Calculated properties

Calculations on Ge at the (11-21)[1-100] symmetric tilt grain boundary in hcp Ru (one solute atom per 0.84 nm²) with r²SCAN (remark: not checked against measurements; the host has moments that may be an artifact) yield a free-surface segregation energy from a substitutional site in bulk Ru (negative if bound) (solute left where the cleavage finds it) of -2.53 eV.